According to r2SCAN+rVV10, the HCOOH–graphene adsorption complex (freestanding sheet) (molecular adsorption, coverage 0.77 nm⁻²) has a smallest interatomic distance between non-bonded adsorbate H and surface C atoms of 2.44 Å, a largest change in C-O bond length on adsorption of -0.004 Å, a largest change in O-H bond length on adsorption of 0.004 Å and a largest change in C-H bond length on adsorption of 0.001 Å.
According to r2SCAN+rVV10, H₂O₂ adsorbate on Si(111) with a complete Si–CH₃ termination layer (molecular adsorption, coverage 0.87 nm⁻²) (remark: at best metastable, as a reacted form is lower in r2SCAN+rVV10) has a smallest interatomic distance between non-bonded adsorbate H and surface C atoms of 2.36 Å, a largest change in O-H bond length on adsorption of 0.004 Å and a largest-magnitude change in O-O bond length on adsorption (signed) of -0.001 Å.
At the r2SCAN+rVV10 level, the HCl/TaC(100) adsorption system with a bare substrate (molecular adsorption, coverage 0.78 nm⁻²) (remark: at best metastable, as a reacted form is lower in r2SCAN+rVV10) shows a smallest interatomic distance between non-bonded adsorbate H and surface C atoms of 1.90 Å and a largest change in Cl-H bond length on adsorption of 0.054 Å.